Simulation summary

Hf3GeO8 [No. 25], at 12 GPa by PBEsol → average electron effective mass 0.46 m_e